NiPt<sub>2</sub> (space group I4/mmm, tetragonal) | r2SCAN (remark: without LO-TO splitting) | ω<sub>max</sub>(Γ) 246 cm-1